Simulation summary

rhombohedral ZnIn2S4 (space group R3m), +1.5% biaxial strain in the (0001) plane | HSE06+D3 | lattice constant a 3.936 Å | lattice constant c 36.31 Å | density 4.328 g/cm³ | mean distance to the nearest neighbour 2.446 Å | shortest distance from Zn to its first shell of neighbours 2.321 Å | longest distance from Zn to its first shell of neighbours 2.611 Å [experiment: unstrained ZnIn2S4 ((III)a layered polytype, R3m): a = 3.85, c = 37.02 Å (300 K), density 4.38 g/cm³]
AgTlGeCl₆ (space group No. 149) | hybrid DFT (HSE06) | formation energy -0.85 eV/atom